CeB2C2 [P4/mbm]
functional: r²SCAN
elongation of the equilibrium shape: 1
flatness of the equilibrium shape: 1.11
share of the equilibrium shape on its main form of face: 41 %
mean surface energy of the equilibrium shape: 1.64 J/m²
formation energy of a 5 nm particle: -0.377 eV per atom
sphericity of the equilibrium shape: 0.95

TiTaNi6 [P-6m2]
functional: r²SCAN
elongation of the equilibrium shape: 1
flatness of the equilibrium shape: 1.02
share of the equilibrium shape on its main form of face: 35 %
mean surface energy of the equilibrium shape: 2.55 J/m²
formation energy of a 5 nm particle: -0.157 eV per atom
sphericity of the equilibrium shape: 0.95

Y3Ni6Ga2 [Im-3m]
functional: r²SCAN
elongation of the equilibrium shape: 1
flatness of the equilibrium shape: 1
mean surface energy of the equilibrium shape: 1.502 J/m²
formation energy of a 5 nm particle: -0.336 eV per atom
sphericity of the equilibrium shape: 0.94

RbScCl3 [P6_3/mmc]
functional: r2SCAN+rVV10
elongation of the equilibrium shape: 2.59
flatness of the equilibrium shape: 1
share of the equilibrium shape on its main form of face: 71 %
mean surface energy of the equilibrium shape: 0.25 J/m²
formation energy of a 5 nm particle: -2.258 eV per atom
sphericity of the equilibrium shape: 0.84

YTaC2 [R-3m]
functional: r2SCAN+rVV10
elongation of the equilibrium shape: 1.04
flatness of the equilibrium shape: 1
share of the equilibrium shape on its main form of face: 98 %
mean surface energy of the equilibrium shape: 1.59 J/m²
formation energy of a 5 nm particle: -0.470 eV per atom
sphericity of the equilibrium shape: 0.81

La5Ir19P12 [P-62m]
functional: r²SCAN
elongation of the equilibrium shape: 1
flatness of the equilibrium shape: 1.13
share of the equilibrium shape on its main form of face: 48 %
mean surface energy of the equilibrium shape: 1.24 J/m²
formation energy of a 5 nm particle: -0.695 eV per atom
sphericity of the equilibrium shape: 0.95

Ca4Cd3Pb [I4/mmm]
functional: r2SCAN+rVV10
elongation of the equilibrium shape: 1.03
flatness of the equilibrium shape: 1
mean surface energy of the equilibrium shape: 0.81 J/m²
formation energy of a 5 nm particle: -0.297 eV per atom
sphericity of the equilibrium shape: 0.93

Hf3Se2 [I4/mmm]
functional: rev-vdW-DF2
elongation of the equilibrium shape: 1
flatness of the equilibrium shape: 5.27
share of the equilibrium shape on its main form of face: 73 %
mean surface energy of the equilibrium shape: 0.57 J/m²
formation energy of a 5 nm particle: -0.803 eV per atom
sphericity of the equilibrium shape: 0.61

ordered Hf0.75Ti0.25O2 [I-42m]
functional: r²SCAN
elongation of the equilibrium shape: 1
flatness of the equilibrium shape: 1.151
share of the equilibrium shape on its main form of face: 47 %
mean surface energy of the equilibrium shape: 1.47 J/m²
formation energy of a 5 nm particle: -3.521 eV per atom
sphericity of the equilibrium shape: 0.95

Ti2Zn3Al3 [Pmmm]
functional: r2SCAN+rVV10
elongation of the equilibrium shape: 1.04
flatness of the equilibrium shape: 1.023
share of the equilibrium shape on its main form of face: 28 %
mean surface energy of the equilibrium shape: 2.09 J/m²
formation energy of a 5 nm particle: -0.156 eV per atom
sphericity of the equilibrium shape: 0.96

TiRu3O8 [Immm]
functional: r²SCAN
elongation of the equilibrium shape: 1.15
flatness of the equilibrium shape: 1.21
share of the equilibrium shape on its main form of face: 36.8 %
mean surface energy of the equilibrium shape: 1.28 J/m²
formation energy of a 5 nm particle: -1.570 eV per atom
sphericity of the equilibrium shape: 0.89

Sc2Ru [I4/mmm]
functional: r²SCAN
elongation of the equilibrium shape: 1
flatness of the equilibrium shape: 1.91
share of the equilibrium shape on its main form of face: 32 %
mean surface energy of the equilibrium shape: 1.387 J/m²
formation energy of a 5 nm particle: -0.276 eV per atom
sphericity of the equilibrium shape: 0.89

Ga2BiAs [P-4m2]
functional: r2SCAN+rVV10
elongation of the equilibrium shape: 1
flatness of the equilibrium shape: 1.03
share of the equilibrium shape on its main form of face: 53 %
mean surface energy of the equilibrium shape: 0.59 J/m²
formation energy of a 5 nm particle: -0.026 eV per atom
sphericity of the equilibrium shape: 0.94

RhIn3 [P4_2/mnm]
functional: r²SCAN
elongation of the equilibrium shape: 1
flatness of the equilibrium shape: 1.061
share of the equilibrium shape on its main form of face: 55 %
mean surface energy of the equilibrium shape: 0.87 J/m²
formation energy of a 5 nm particle: -0.240 eV per atom
sphericity of the equilibrium shape: 0.95

Li2MnN2 [P-3m1]
functional: r²SCAN
elongation of the equilibrium shape: 1
flatness of the equilibrium shape: 3.85
share of the equilibrium shape on its main form of face: 65 %
mean surface energy of the equilibrium shape: 0.54 J/m²
formation energy of a 5 nm particle: -0.585 eV per atom

ordered RhGa0.5Al0.5 [Fm-3m]
functional: r²SCAN
elongation of the equilibrium shape: 1
flatness of the equilibrium shape: 1
mean surface energy of the equilibrium shape: 1.642 J/m²
formation energy of a 5 nm particle: -0.765 eV per atom
sphericity of the equilibrium shape: 0.91

CeCuPN [P4/nmm]
functional: r²SCAN
elongation of the equilibrium shape: 1
flatness of the equilibrium shape: 1.18
share of the equilibrium shape on its main form of face: 66 %
mean surface energy of the equilibrium shape: 0.90 J/m²
formation energy of a 5 nm particle: -0.932 eV per atom
sphericity of the equilibrium shape: 0.92

clinopyroxene CaZnGe2O6 [C2/c]
functional: r²SCAN
elongation of the equilibrium shape: 1.21
flatness of the equilibrium shape: 1.26
share of the equilibrium shape on its main form of face: 51 %
mean surface energy of the equilibrium shape: 0.886 J/m²
formation energy of a 5 nm particle: -2.061 eV per atom
sphericity of the equilibrium shape: 0.88

CaLaPt2 [Amm2]
functional: r²SCAN
elongation of the equilibrium shape: 1.07
flatness of the equilibrium shape: 1.05
share of the equilibrium shape on its main form of face: 62 %
mean surface energy of the equilibrium shape: 0.827 J/m²
formation energy of a 5 nm particle: -0.980 eV per atom
sphericity of the equilibrium shape: 0.88

Nb2BeGe [P21/m]
functional: r²SCAN
elongation of the equilibrium shape: 1.03
flatness of the equilibrium shape: 1
share of the equilibrium shape on its main form of face: 23 %
mean surface energy of the equilibrium shape: 2.45 J/m²
formation energy of a 5 nm particle: -0.220 eV per atom
sphericity of the equilibrium shape: 0.94

ordered Cd0.125Zn0.875Se [F-43m]
functional: r2SCAN+rVV10
elongation of the equilibrium shape: 1
flatness of the equilibrium shape: 1
share of the equilibrium shape on its main form of face: 97 %
mean surface energy of the equilibrium shape: 0.54 J/m²
formation energy of a 5 nm particle: -0.703 eV per atom
sphericity of the equilibrium shape: 0.914

Y4Al2N [I4/mmm]
functional: r2SCAN+rVV10
remark: with most of the surface rearranged
elongation of the equilibrium shape: 1
flatness of the equilibrium shape: 1.594
share of the equilibrium shape on its main form of face: 37 %
mean surface energy of the equilibrium shape: 1.09 J/m²
formation energy of a 5 nm particle: -0.541 eV per atom
sphericity of the equilibrium shape: 0.91

Hf2Si [I4/mcm]
functional: r2SCAN+rVV10
elongation of the equilibrium shape: 1
flatness of the equilibrium shape: 1.04
mean surface energy of the equilibrium shape: 2.55 J/m²
formation energy of a 5 nm particle: -0.443 eV per atom
sphericity of the equilibrium shape: 0.96
share of the equilibrium shape on {001}: 3.9 %

Bi2Sn2Te5 [P-3m1]
functional: r2SCAN+rVV10
elongation of the equilibrium shape: 1
flatness of the equilibrium shape: 2.49
share of the equilibrium shape on its main form of face: 54 %
mean surface energy of the equilibrium shape: 0.28 J/m²
formation energy of a 5 nm particle: -0.190 eV per atom
sphericity of the equilibrium shape: 0.80